DFT results

r2SCAN+rVV10 predicts that polar orthorhombic (Pca21) ZrO2 with Te on 3.12% of the cation sites (stress-free, one quasi-random Zr31TeO64 cell, uniform polarization reversal with the polar and spacer layers swapping roles) (remark: not checked against measurements; the band's highest image may be no saddle; another path to the same state is lower) has an energy barrier for polarization reversal of 114.1 meV per formula unit.
a collision-limit estimate on ωB97M-V//PBE0-D3(BJ) gives the gas-phase reaction Zr(OH)(OMe)3 → Zr(OMe)3 + OH (remark: not checked against measurements) an upper bound on log10(k∞/s⁻¹) at 200 °C of -39.7, an upper bound on log10(k∞/s⁻¹) at 300 °C of -29.6 and an upper bound on log10(k∞/s⁻¹) at 400 °C of -22.6.
a collision-limit estimate on ωB97M(2)//PBE0-D3(BJ) gives the gas-phase reaction TaCl4(O2CH) → TaCl4 + O2CH (remark: not checked against measurements) an upper bound on log10(k∞/s⁻¹) at 200 °C of -26.0, an upper bound on log10(k∞/s⁻¹) at 300 °C of -18.0 and an upper bound on log10(k∞/s⁻¹) at 400 °C of -12.4.
PBEsol on HSE06 geometries predicts that the model's 6 Si atoms bonded to three O and one C in the amorphous SiO2 in a stack of model 4 of a 4H-SiC slab with SiO2-covered polar surfaces (remark: atoms' shifts narrowly missed their lab check; one small model of the interface; the frozen core made Si's shifts 12% too large in test molecules; includes this model's interface dipole) has a mean initial-state Si 2p binding-energy shift (relative to the mean line inside the 4H-SiC) of 0.92 eV, a lowest initial-state Si 2p binding-energy shift (relative to the mean line inside the 4H-SiC) of 0.69 eV and a highest initial-state Si 2p binding-energy shift (relative to the mean line inside the 4H-SiC) of 1.15 eV.
rev-vdW-DF2//r2SCAN+rVV10 predicts that the etch step (*Si)2(*SiH)SiF + HF(g) + H2O(g) → (*Si)(*SiH)SiF2 + *SiH + H2O(g) (HF breaking the Si-Si back bond, with H2O as the proton's relay; biaxially strained by +2%) on Si(100)-2×1 with the dangling bond of every dimer atom saturated by one H (simulation cell of 1.23 nm²) (remark: not checked against measurements) has a simultaneous adsorption energy of both reactant molecules (below zero when bound) of -0.89 eV, an E(separated products) − E(separated reactants) of -0.81 eV, an energy change on forming the adsorbed products from the separated reactants of -1.16 eV and a desorption energy E_des of the volatile product of 0.36 eV.
r2SCAN meta-GGA gives an isolated 0.69 nm thick (100) slab of niobium arsenide (I4_1md) (4 layers of atoms, upper face decorated with ordered hydrogen adatoms (2.4 nm⁻²), J ∥ [010], T = 300 K) (remark: not checked against measurements; a slightly lower magnetic state may exist) a width-normalized ballistic conductance at ΔEF = -0.2 eV of 2.95 G₀/nm, a width-normalized ballistic conductance at ΔEF = -0.1 eV of 3.16 G₀/nm, a width-normalized ballistic conductance at ΔEF = +0.1 eV of 3.27 G₀/nm and a width-normalized ballistic conductance at ΔEF = +0.2 eV of 3.15 G₀/nm.
DFT-LDA predicts that polar orthorhombic (Pca21) Hf0.5Zr0.5O2 with Ti on 12.5% of the cation sites (stress-free, one quasi-random Hf14Zr14Ti4O64 cell, single domain, axis 1 the long one and 3 along the polarization as counted from fluorite) (remark: not checked against measurements) has a C44 of 86 GPa, a C55 of 89 GPa and a C66 of 132 GPa.
r2SCAN-D4//ωB97X-D3(BJ) gives the gas-phase dissociative electron attachment e⁻ + GaCl2(OMe) → GaCl2⁻ + OCH3 (remark: not checked against measurements) a thermodynamic energy threshold E_thr at 0 K of 0.46 eV.
ωB97M-V//ωB97X-D3(BJ) predicts that gaseous WF2(OH) (name: difluoro(hydroxo)tungsten) (remark: not checked against measurements) has a vertical detachment energy of the anion of 1.21 eV.
r2SCAN meta-GGA predicts that substitutional F at the O site in a-InGaZnO with In:Ga:Zn = 5:1:6 (O site originally coordinated by Ga (1.82 Å) and two In (2.15 and 2.16 Å)) (remark: a learned potential made the glass; not checked against measurements; one site in one model; may include the glass's own relaxation; in a larger cell the conduction band may take its electrons) has a (+1/-1) defect level below the bottom of the conduction band of -1.66 eV.
HSE06 ΔSCF on r2SCAN+rVV10 geometries gives an O atom (in C5MoO5; bonded to C; 5.4 Å above the adsorbate-free surface's top heavy atom) of the adsorbed product of the step Mo(CO)6 → Mo(CO)5* + CO on β-Si3N4(0001) (6.0 NH2/nm², 6.0 NH/nm²) (at a coverage of 0.67/nm²) (remark: not checked against measurements; the product may have lower forms) a core-level O 1s binding-energy shift (relative to O bonded to C in gaseous hexacarbonylmolybdenum) of -3.18 eV.
GGA-PBEsol gives boron diffusing interstitially in polar orthorhombic hafnium oxide (Pca2_1) (path: the lowest for long-range travel along one line, charge -1) (remark: not checked against measurements) a migration energy barrier of 1.51 eV.